1. Al3ZnCa3Ge2(10-10) surface in P-62m, hexagonal, d_slab = 6.0 Å: r2SCAN meta-GGA work function 3.33 eV
2. In3AuSr2(010) surface in Cm, monoclinic, d_slab = 7.3 Å: r²SCAN+SOC work function 3.57 eV